DFT results

DFT (r2SCAN) gives CsYTe2 in R-3m a magnetization M of 0.0 μB per atom.

DFT (r2SCAN) predicts that MgBaLi$_{3}$ in No. 5 has a magnetization M of 0.1 μB per atom.

In experiments on BaB2O4 (β, R3c), the band gap is 6.2 eV (single crystal, 298 K, direct). hybrid DFT (HSE06) predicts that barium borate in No. 5 has a theoretical bandgap energy of 6.4 eV.

DFT (r2SCAN) gives KCo2Sn2 in I4/mmm a density ρ of 5.90 g/cm^3, a formation energy with respect to competing phases of 216 meV per atom, an atomisation energy per atom of 3.30 eV/atom and a density of states at the Fermi level of 0.53 per eV per atom.